First-principles data

| Crystal | Method | Remark | Result |
|---|---|---|---|
| orthorhombic AuSn4(001) contact on monoclinic As2Se3(010) | r2SCAN+rVV10 with HSE06 band edges | this method failed a lab check: a barrier's change between two metals on one substrate | electron barrier 0.859 eV; hole barrier 1.11 eV |
| rhombohedral LiPb(10-11) contact on monoclinic InGa3N4(010) [wurtzite (11-20)] | r2SCAN+rVV10 with HSE06 band edges | this method failed a lab check: a barrier's change between two metals on one substrate | electron barrier 0.285 eV; hole barrier 1.90 eV |
| cubic Pd(111) contact on trigonal La2O2Se(0001) | r2SCAN+rVV10 with HSE06 band edges | this method failed a lab check: a barrier's change between two metals on one substrate | electron barrier 2.08 eV; hole barrier 1.18 eV |
| film of a-AlTaO4 on 4H-SiC | r2SCAN with hybrid band edges | a learned potential made the glass; this method failed a lab check: barrier for electrons | electron barrier 0.514 eV |
| Pm-3n Mo3Ge(100) on Fm-3m BaS(100) | r2SCAN+rVV10 with HSE06 band edges | this method failed a lab check: a barrier's change between two metals on one substrate | electron barrier 0.339 eV; hole barrier 2.73 eV |
| cubic Cr(110) contact on rhombohedral CsGeI3(11-20) | r2SCAN+rVV10 with HSE06 band edges | this method failed a lab check: a barrier's change between two metals on one substrate | electron barrier 0.748 eV; hole barrier 0.320 eV |
| P4/nmm HfSiS(001) on Fm-3m Cs2TeCl6(100), fit 3 | r2SCAN+rVV10 with HSE06 band edges | this method failed a lab check: a barrier's change between two metals on one substrate | electron barrier 0.862 eV; hole barrier 2.33 eV |
| Mo(110) on CaWO4(001) (scheelite structure) | r2SCAN+rVV10 with HSE06 band edges | - | electron barrier 1.32 eV |
| monolayer phosphorene contacted by Au(111) | r2SCAN+rVV10 with HSE06 band edges | this method failed a lab check: a barrier's change between two contacts, against spectra | electron barrier 0.592 eV; hole barrier 0.926 eV |
| hexagonal YGa2(10-11) contact on trigonal Cs2PtC2(10-10), fit 2 | r2SCAN+rVV10 with HSE06 band edges | this method failed a lab check: a barrier's change between two metals on one substrate | electron barrier 1.37 eV; hole barrier 0.146 eV |
| Ru(0001) on a tetragonal zirconia-structured HfO2(101) substrate | r2SCAN+rVV10 with HSE06 band edges | - | electron barrier 2.39 eV |
| trigonal PdTe2(0001) contact on trigonal CaMg2N2(10-11), fit 4 | r2SCAN+rVV10 with HSE06 band edges | this method failed a lab check: a barrier's change between two metals on one substrate | electron barrier 2.64 eV; hole barrier 0.666 eV |